With PBEsol on HSE06 geometries, we obtain for Mn on Ga's site in wurtzite GaN (space group P63mc) (charge +2, spin 1, about C3v symmetry, nucleus: Ga with 4 N at 1.94 to 1.97 Å, 6.08 Å from the atom with the most spin, mean of 6 alike) a ⁶⁹Ga nuclear quadrupole coupling eQV_zz/h of 6.45 MHz and a Voronoi spin population of the atom of 0.000 electrons.
Calculations on the reaction OH* + triazole → C2H2N3* + H2O (triazole = 1,2,4-triazole) on amorphous Al₂O₃ with 7.2×10¹⁴ OH/cm² (10 Pa gas pressure, 1.11 nm² cell) with transition-state theory on r²SCAN+rVV10 (remark: this method missed its lab check on sticking probabilities; a lower path may exist; includes a surface proton's move; one patch of a glass that a learned potential made; other bonds change too; the slab has a lower form) yield a common logarithm of the net per-site reaction rate in s⁻¹ at 150 °C, competition from other reactions ignored of -2.6, a common logarithm of the net per-site reaction rate in s⁻¹ at 250 °C, competition from other reactions ignored of 0.9, a common logarithm of the net per-site reaction rate in s⁻¹ at 350 °C, competition from other reactions ignored of 1.6 and a common logarithm of the net per-site reaction rate in s⁻¹ at 450 °C, competition from other reactions ignored of 1.4.
Calculations on a P substitutional on Si next to a P substitutional on Si in beta-Si₃N₄ (space group P6₃/m) (charge -1, spin 1/2, about C1 symmetry, nucleus: N with 2 Si at 1.73 Å and 1 P at 1.76 Å, 1.76 Å from the atom with the most spin) with r²SCAN on HSE06 geometries (remark: this charge is never the stable one; in a test radical the isotropic part was over 25% off the all-electron value) yield an isotropic hyperfine parameter A_iso of ¹⁴N of 3.44 MHz and a ¹⁴N dipolar HFCC A_dip (A∥ = A_iso + 2A_dip) of 2.70 MHz.
With LDA, we obtain for (Ca, Si)-codoped w-AlN with Ca on 16.7% and Si on 16.7% of cation sites ((0001) epitaxial film, +1% biaxial strain, alloy modeled by one Al₃₂Ca₈Si₈N₄₈ SQS) (remark: the same calculation in r2SCAN+rVV10 missed its lab check) an in-plane optical dielectric constant (perpendicular to c) of 4.84 and an electronic dielectric constant along [0001] of 4.95.
Calculations on solid Mo(C5H4tBu)2Cl2 (molecular crystal, space group P21) with rev-vdW-DF2 yield a dens. of 1.575 g cm⁻³, a length of the unique-axis lattice vector of 10.365 angstrom and a lowest Γ-point optical phonon wavenumber of 25 cm-1.
Calculations on the gas-phase reaction SiH3Br → SiH2Br + H with a collision-limit estimate on CCSD(T)//PBE0-D3(BJ) with Lindemann falloff (remark: not checked against measurements) yield a common logarithm of an upper bound to k in s⁻¹ at 300 °C, N₂ bath gas at 100 Pa of -20.5.
With transition-state theory on r²SCAN-D4//PBE0-D3(BJ) with Lindemann falloff, we obtain for the gas-phase reaction Ti(CH3)2Cp2 → Ti(CH2)Cp2 + CH4 (remark: the same calculation in ωB97M-V missed its lab check on main-group rates) a common logarithm of the gas-phase rate coefficient in s⁻¹ at 300 °C, N₂ pressure 100 Pa of 1.3.
Calculations on *MoOCl₄ → *MoCl₄ + *O on NH*-precovered Mo(110), 5.3 NH* nm⁻² (periodic surface cell of 1.12 square nanometres) with rev-vdW-DF2 (remark: this method missed its lab check on clean surfaces' barriers; the layer rearranges into a higher form than its reference, and a lower one may exist) yield a transition-state energy referenced to the vapor-phase reactant of -5.61 eV and a transition-state energy relative to that on the clean surface, both referenced to the gas phase of 0.31 eV.
With RPBE + defect scattering theory, we obtain for Ta on Al's site in Al (space group Fm-3m) a dρ_0/dc (c → 0) of 6.72 μΩ cm per at.%.
With ωB97M-V/SMD//B3LYP-D4, we obtain for Si–O bond scission in aqueous SiF₃-OSi(OH)₃, a molecular model of SiO₂, by H2O with the aid of H₃PO₄ (3 added explicit waters, c(etchant) = 1 mol/L, along the associative path) (remark: this method missed its lab check; no saddle was found, so a constrained structure stands in for it) an electronic energy of the first saddle point (Si–O bond formation) measured from the separated reactants of -45.3 kJ mol⁻¹.
With r²SCAN on HSE06 geometries, we obtain for a Cu substitutional on Hf in monoclinic HfO₂ (charge +1, spin 1, about C1 symmetry, nucleus: Hf with 7 O at 2.03 to 2.32 Å, 2.32 Å from the atom with the most spin) (remark: a lower, rearranged state exists; the ground state is unsure) a Voronoi spin population of the atom of -0.017 electrons.
Calculations on NbAs (space group I41md) with RPBE on rescaled r²SCAN geometries (remark: not checked against measurements) yield a bulk Sharvin conductance per unit area in the [001] direction at 300 K of 0.0221 ×10¹⁵ S/m².